cubic Cu (space group No. 225), Ta-B pair (Ta on Cu's site and interstitial B), 108-site cell, d_pair = 2.44 Å, 3 host neighbors in common, CN(B–Cu) = 6 by DFT (r2SCAN) => excess relaxation volume of the pair over the two separated defects combined -0.4 Å³, largest displacement among the host lattice atoms 0.40 Å, Bader charge on Ta 1.28 e, d_min(Ta-Cu) 2.62 Å, offset Δr(Ta) from the lattice site 0.21 Å, Bader charge on B -0.40 e
cubic Al (space group No. 225), Mn-N pair (Mn on Al's site and interstitial N), supercell of 108 sites, d_pair = 1.93 Å, no host neighbors in common, CN(N–Al) = 3 by DFT (r2SCAN) => excess relaxation volume of the pair over the two separated defects combined 1.7 Å³, largest displacement among the host lattice atoms 0.13 Å, Bader charge on Mn -0.04 e, d_min(Mn-Al) 2.69 Å, offset Δr(Mn) from the lattice site 0.16 Å, Bader charge on N -2.22 e